Simulation summary

BrClI2KRb [#1]
functional: DFT (LDA)
remark: doubtful: it includes the strain energy of another functional's geometry
E_mix (ref. Rb2I2BrCl and K2I2BrCl, both Cm): 3.402 meV per atom